DFT results

When CoPt2 [Immm, #71] is calculated with r2SCAN meta-GGA, the average Bader charge of Co is 0.66 e and the average Bader charge of Pt is -0.33 e.
When Cs2Be2AsP [Cm, #8] is calculated with r2SCAN+rVV10, the phosphorus 3p occupation number per atom is 4.1 and the band center ε_3p − E_VBM of occupied P states is -1.94 eV.
We ran HSE06 hybrid DFT on Li2PbPdCl8 [P-1] and found that its computed minimum direct band gap is 1.52 eV, its computed SOC-corrected band gap is 1.47 eV and its computed direct band gap with SOC is 1.50 eV.
We ran r2SCAN+rVV10 on AgScZrSe4 [Imma, #74] and found that its electron m* (∥ b) is 0.26 m0, its electron mass parallel to the a-axis is 0.36 m0 and its effective mass of electrons along the crystallographic c axis is 0.43 m0.
We ran r2SCAN+rVV10 on TlNiNpSe3 [P21/m] and found that its magnitude of the Ni spin magnetic moment with spin-orbit coupling is 1.07 μ_B, its magnitude of the Np spin magnetic moment with spin-orbit coupling is 3.22 μ_B and its magnitude of the Se spin magnetic moment with spin-orbit coupling is 0.11 μ_B.
When ScNbIr2Bi2 [Pmn21, #31] is calculated with r2SCAN shifted to the HSE06 gap + SOC, the refractive index in the long-wavelength limit is 4.25, the optical dielectric constant is 18.1, the real refractive index (589 nm) is 5.36, the long-wavelength Δn is 0.029, the birefringence value (Δn) at λ = 589 nm is 0.068 and the photon energy hν at the 1 per micron onset of direct absorption is 0.95 eV.
We ran r2SCAN meta-GGA on Co5Ni6Pt [Cmmm, #65] and found that its shear modulus μ is 91.3 GPa, its tensile modulus is 241 GPa, its transverse contraction ratio is 0.32, its density ρ is 10.5 g/cm3, its modulus of hydrostatic compression is 222 GPa and its elastic anisotropy (universal index) is 2.9.
We ran r2SCAN meta-GGA on LaMgSn [Pnma, #62] and found that its volume is 28 Å3/atom.
When HfTi2Zn9 [R-3m, #166] is calculated with r2SCAN meta-GGA, the hafnium 5d occupation number per atom is 3.8, the Hf 5d-band center vs. EF (occupied states) is -2.12 eV, the titanium 3d occupation number per atom is 3.2, the Ti 3d-band center vs. EF (occupied states) is -1.31 eV, the zinc 3d occupation number per atom is 10 and the Zn 3d-band center vs. EF (occupied states) is -7.76 eV.
We ran r2SCAN meta-GGA on CuNiMnS4 [Imma, #74] and found that its Bader volume averaged over Cu sites is 13.3 Å3, its Bader volume averaged over Ni sites is 9.5 Å3, its Bader volume averaged over Mn sites is 9.0 Å3 and its Bader volume averaged over S sites is 20.3 Å3.
We ran r2SCAN meta-GGA on ZrSb4O12 [I4/mmm, #139] and found that its B/G ratio is 1.53, its vl is 7.22 km s⁻¹, its transverse elastic wave velocity vt is 4.27 km s⁻¹, its average sound velocity is 4.73 km s⁻¹, its characteristic Debye temperature Θ is 601 K and its minimum lattice thermal conductivity κ_min is 1.6 W/m·K.
We ran r2SCAN+rVV10 on CsErS2 [P63/mmc] and found that its electron DOS mass mde is 1.1 m0, its 300 K effective density of conduction-band states NC is 3e+19 cm⁻³, its energy offset of the second conduction band from the first is 0.36 eV, its hole effective mass is 1.2 m0, its hole density-of-states effective mass is 3.6 m0 and its effective density of states at the valence band edge at 300 K is 1.7e+20 cm⁻³.